Calculated properties

DFT-PBEsol gives Ba substituting for La in LaIr3Pt2 (P6/mmm) (1 in 6) a density of states N(E) averaged over approximately E_F ± 0.4 eV of 0.863 states/eV per atom.
DFT-r2SCAN predicts that Na substituting for Mg in Mg2Si2PAs3 (C2) (1 in 8) has a lattice parameter along the a axis of 11.95 Å, a unit-cell parameter b of 5.943 Å, a c of 5.888 Å, an average nearest-neighbor distance at the 4-coordinate dopant site of 2.758 Å and a relative change in volume per atom of 0.873 %.
DFT (LDA) predicts that PdIn4 (P4/nbm, tetragonal) has a density of states N(E) averaged over approximately E_F ± 0.2 eV of 0.385 states/eV per atom.
DFT-HSE06 gives the (10-11) surface plane of ZnIr2Sn2 (P-3m1, trigonal) (thickness t = 12.4 Å) (remark: doubtful: it includes the strain energy of another functional's geometry) a surface energy per unit area of 1.21 J m-2.
DFT-PBEsol predicts that the (110) surface plane of Al2GeTe (I-42d, tetragonal) (thickness t = 14.8 Å) has an electron affinity of 4.45 eV.
SevenNet-0 (machine-learned potential) gives the point defect Nb_{Ti}× in Ti2NbPd (P4/mmm, tetragonal) (32-atom host supercell, chemical potentials taken from the elemental phases) a ΔE_f of 0.32 eV.
r2SCAN+rVV10 gives the point defect Va_{N}× (site 1 of 3) in Ti8C3N5 (P-1, triclinic) (32-atom host supercell, chemical potentials taken from the elemental phases) a ΔE_f of 3.27 eV.
BEEF-vdW predicts that a neutral Ir vacancy (site 4 of 4) in ZrTa2Ir9 (P4/mmm) (24-atom cell, from the pure elements) has a ΔE_f of 3.04 eV.
TM predicts that the (100) surface plane of LaAuN (P4/nmm, tetragonal) (thickness t = 3.6 Å) (remark: doubtful: it includes the strain energy of another functional's geometry) has a surface energy per unit area of 1.24 J m-2.
PET-OMat-S (machine-learned potential) predicts that the (110) surface plane of HfTiCoIn (P4mm, tetragonal) (thickness t = 8.4 Å) has a surface energy per unit area of 1.25 J m-2.
N12 predicts that Zn substituting for Ga (next to 1 As and 3 P) in In4Ga2P3As3 (Pm) (1 in 4) has a substitution energy of 0.72 eV.
HSEsol predicts that the (010) surface plane of Sc4N2Se3 (C2/m, monoclinic) (thickness t = 5.5 Å) has an ionization energy of 4.73 eV.